Simulation summary

Calculations on the bond scission of adsorbed CH3CH that gives CH2CH* and H* on molybdenum (111) with harmonic transition-state theory on r2SCAN+rVV10//rev-vdW-DF2 (remark: the same calculation in rev-vdW-DF2 missed its lab check on barriers) yield a log₁₀ of the forward rate constant kf (s⁻¹) at 200 °C of 11.2, a log₁₀ of the forward rate constant kf (s⁻¹) at 300 °C of 11.3, a log₁₀ of the forward rate constant kf (s⁻¹) at 400 °C of 11.4 and a 300 °C reverse rate constant per site at unit coverages, log10(k/s⁻¹) of 6.3.